First-principles data

[r2SCAN+U] MgMnO₄Sc (Cm, No. 8): formation enthalpy = -2.95 eV per atom
[r2SCAN+rVV10] As₂Mn₂Se₅ (P6₃/mmc, No. 194): formation enthalpy = -0.46 eV per atom
[r²SCAN] BiSe₆SrY₂ (P2₁/c, No. 14): formation enthalpy = -1.64 eV per atom
[r²SCAN] Y5C3P (Pbam): formation enthalpy = -0.75 eV per atom
[r²SCAN] Hf5Ti2B2 (Cmc21): formation enthalpy = -0.35 eV per atom
[r²SCAN] CHf₆Zr₂ (Pmn2₁, No. 31): formation enthalpy = -0.21 eV per atom
[r²SCAN] AlCMn₂W (P4/mmm, No. 123): formation enthalpy = -0.10 eV per atom
[r²SCAN] BMn₃Sn (Pm3̄m, No. 221): formation enthalpy = -0.12 eV per atom
[r²SCAN] TiO2 (P3121): formation enthalpy = -3.19 eV per atom [lab value: TiO2 (phase not stated): formation enthalpy -944.7 kJ/mol (298 K)]
[r²SCAN] Ba₃Nb₁₆O₂₃ (Cmmm, No. 65): formation enthalpy = -2.63 eV per atom
[r2SCAN+rVV10] Bi₂Cu₄O (I4/mmm, No. 139): formation enthalpy = -0.02 eV per atom
[r2SCAN+rVV10] GaNbTe₃ (Cmc2₁, No. 36): formation enthalpy = -0.47 eV per atom
[r²SCAN] As₅Cu₂KLiMn₅ (P4/nmm, No. 129): formation enthalpy = -0.46 eV per atom
[r2SCAN+rVV10] CrNbRuSe₆ (P1, No. 1): formation enthalpy = -0.71 eV per atom
[HSE] LaO₃W (Pnma, No. 62): formation enthalpy = -2.43 eV per atom
[r²SCAN] CrNiSi₂ (P3̄m1, No. 164): formation enthalpy = -0.18 eV per atom
[r²SCAN] LaGa3O3 (Pc): formation enthalpy = -2.05 eV per atom
[r²SCAN] Ta₂ZnZr (Pmma, No. 51): formation enthalpy = -0.15 eV per atom
[r2SCAN+rVV10] BiRh3S6 (C2/m): formation enthalpy = -0.48 eV per atom
[r²SCAN] Mn3Ni24Sn5 (Pm-3m): formation enthalpy = -0.12 eV per atom
[r²SCAN] Cu₃O₄Zn (C222, No. 21): formation enthalpy = -0.95 eV per atom
[r²SCAN] CuIn₂O₄W (R3, No. 146): formation enthalpy = -1.48 eV per atom
[r²SCAN] LiSi3BO8 (P1): formation enthalpy = -2.85 eV per atom
[r²SCAN] cesium perchlorate (CsClO₄) (I4₁/amd, No. 141): formation enthalpy = -0.75 eV per atom [lab value: CsClO4 (Pnma): formation enthalpy -105.81 kcal/mol (298 K)]